Computed values

Task: estimate the DFT (LDA) result for ordered ZnTe0.5S0.5 [Cm].
Answer: volume 22.8 A^3/atom